DFT results

AcScO$_{3}$ in R$\bar{3}$c, no. 167 / HSE / calculated widest DOS gap near the Fermi level E$_{F}$ 5.742 eV / calculated E$_{gap}$ (HOMO-LUMO) 5.742 eV
CoTeMoO6, neutral Mo vacancy in a sheet, 36-atom cell / HISS (remark: not the ground state; doubtful) / electron affinity χ 4.55 eV
Pb3O4 in Pbam, As substituting for Pb (site 1 of 2), 1 in 12 / r²SCAN (remark: doubtful) / a-axis length 6.908 angstrom
TaAu5 in C2/m, (100) surface, 6.0 Å film / r²SCAN / DOS within ~0.2 eV of E$_{F}$ 0.457 states/eV per atom